## BaCdOS (P6_3mc), (11-20) surface plane, 6.3 Å thick layer
r²SCAN results
ionization energy: 4.77 eV

## In2AlSb3 (Imm2), (010) surface plane, 13.6 Å thick layer
GGA-PBEsol results
ionization energy: 4.62 eV

## In2Ga3Sb5 (I-4m2), (100) surface plane, 8.9 Å thick layer
SOGGA results
ionization energy: 4.43 eV

## MgZn2P2 (P-3m1), (11-20) surface plane, 5.9 Å thick layer
r²SCAN results
ionization energy: 5.09 eV

## CaZnP (C2/m), (001) surface plane, 12.5 Å thick layer
rSCAN results
ionization energy: 3.10 eV

## Re2SSe3 (P-1), isolated sheet, 3 monolayers
HSE06+D3 results
ionization energy: 5.75 eV

## GaSe2 (P-1), sheet, 1 layer
r²SCAN+D3(BJ) results
ionization energy: 4.89 eV

## K3NbO2S2 (Fmm2), (110) surface plane, 17.2 Å thick layer
r²SCAN results
ionization energy: 5.54 eV

## SrBiO3, thin (11-20)-oriented layer, ~12 Å thick, indexed on the ordered crystal's axes, outermost O replaced by S
HSE06 results
ionization energy: 6.82 eV

## Ba2AlSiP (P2_1/m), (010) surface plane, 4.3 Å thick layer
HSE06 results
ionization energy: 2.20 eV

## TeAsCl (P6_3mc), isolated sheet, 2 monolayers
mBEEF results
remark: doubtful
ionization energy: 7.49 eV

## MgCd3Te4 (Cm), (010) surface plane, 9.2 Å thick layer
r²SCAN results
ionization energy: 5.80 eV

## TiSn4S9Se (Cm), isolated sheet, 2 monolayers
EV93 results
ionization energy: 5.83 eV

## BaCaCdAsBi (Cmc21), (110) surface, 8.9 Å film
GGA-PBEsol results
ionization energy: 3.33 eV

## In2PAs (Cm), (010) surface plane, 10.6 Å thick layer
LDA results
ionization energy: 5.13 eV

## CdIn4Sb4S (R3m), (11-20) surface plane, 9.1 Å thick layer
r²SCAN+D3(BJ)-ATM results
ionization energy: 4.95 eV

## ilmenite NiTiO3 (R-3), (11-20) surface, 10.0 Å film
GGA-PBEsol results
remark: not the ground state
ionization energy: 5.86 eV

## CdHg4S2Se3 (Imm2), (100) surface plane, 6.4 Å thick layer
GGA-PBEsol results
ionization energy: 5.39 eV

## CsLiCdTe2 (I-4m2), (100) surface plane, 9.2 Å thick layer
N12-SX results
ionization energy: 5.15 eV

## Cs2ScAgF6 (Fm-3m), (110) surface, 6.3 Å film
HSE06 results
ionization energy: 7.60 eV

## H3CdSI3 (P1), isolated sheet, 2 monolayers
r²SCAN+rVV10 results
remark: doubtful
ionization energy: 5.55 eV

## barium chromate (BaCrO4) (I4_1/amd), (110) surface plane, 5.6 Å thick layer
r²SCAN results
ionization energy: 7.02 eV

## Y2SSeH2 (P-3m1), (11-20) surface, 5.6 Å film
WC results
ionization energy: 4.78 eV

## RaGaAs (P3m1), (11-20) surface plane, 6.5 Å thick layer
HSE06 results
ionization energy: 3.05 eV